{"compound": "bare, unpassivated (001) surface of the monoclinic polymorph of HfO2", "system": "surface Hf atom (bonded to 6 O; 0.9 Å below the adsorbate-free surface's top heavy atom) beside reacted SiH3(NiPr2) (split into C6H16NSi (on Hf and O) and H (on Hf)), 0.95 nm⁻² coverage", "method": "PBEsol ΔSCF on r2SCAN+rVV10 geometries", "remark": "its lab check passed, but had no case like this; the surface is metastable, as it has a lower form; its calibration, in a metal, may not carry over; other products may be lower; less sure for a transition metal in a compound", "core-level Hf 4f7/2 binding energy (from the vacuum level of the adsorbate-free surface, calibrated to one measured line) [eV]": 21.71}